DFT results

Formula & Case & Method & Remark & Minimum O–Hf bond length [Å] & Largest bonded O–Hf distance [Å] \\
\hline
fluorinated monoclinic HfO2(-111), with 18.3 F per nm² & surface O atom (bonded to 3 Hf; 3.3 Å below the adsorbate-free surface's top heavy atom; one of 2 alike) beside intact adsorbed Zr(NMe2)4, coverage 0.76 per nm² & r2SCAN+rVV10 & the surface is metastable, as it has a lower form; a bond of the surface opens & 2.04 & 2.15 \\